PET-OMAD-S (machine-learned potential) gives Hf₂Zr₃NbN₆ (P6̄m2) an average volume per atom of 11.4 A^3/atom. HSE06 hybrid DFT gives SrAlF₆ (Fm3̄m) (biaxially strained by +3.6% in the (001) plane) a wavenumber of the lowest-lying optical phonon at the Brillouin zone centre (negative if imaginary) of 61.37 cm⁻¹.